r2SCAN+U+rVV10 gives CoWCl₅ (space group Cmme, No. 67) a ΔHf of -1.0 eV atom⁻¹.

r2SCANh gives Ba₂S₂O₇ (space group Pm, No. 6) a cell volume per atom of 15 Å^3/atom.

r2SCAN+U predicts that Co2MnFe2TiO8 (space group C2/m) has an energy of bipolar splitting of 0.00 eV.

GGA-PBE gives V2Cr2Si3B2 (space group Cmmm) a computed band gap of 0.0 eV.

HSE gives Ba2Be2O(BO3)2 (space group P312) a computed band gap of 5.5 eV.

r2SCAN+rVV10 predicts that MgBeN (space group R3̄m, No. 166) has a cell volume per atom of 10 Å^3/atom.

a study of an altermagnet's splitting in HSE06 (with r2SCAN's k-mesh correction) gives LiMn2SbTe (space group P4mm) an average altermagnetic splitting ⟨ΔE⟩ from HSE06 of 0.184 eV.

r2SCAN+rVV10 gives sodium diselenide (NaSe) (space group P6₃/mmc, No. 194) a calculated density of 3.43 g/cm³, a decomposition energy (negative if stable) of -23 meV/atom and an atomisation energy per atom of 2.90 eV atom⁻¹. Measurements on it find a density of 3.35 g/cm³ (Li2O2 type).

r2SCAN+rVV10 predicts that Sc₂ClF₅ (space group Amm2, No. 38) has a cell volume per atom of 20 Å^3/atom.

r²SCAN gives Zr₅Cr₅P₅H₃ (space group Pmmn, No. 59) a max. atomic moment of 2.41 Bohr magnetons, a saturation magnetisation μ_0M_s of 0.00 T, a magnitude of the spin polarisation of the Fermi-level density of states of 0.0 % and a min(E_non-FM) − EFM of -132 meV per magnetic atom.

r²SCAN predicts that Li₂PdF₅ (space group Cc, No. 9) has a calculated density of 3.35 g/cm³ and an atomisation energy per atom of 3.75 eV atom⁻¹.

GGA-PBE predicts that chromium thiophosphate (CrPS₄) (space group C2/m, No. 12) has a total magnetic moment per atom of 0.5 μB/atom.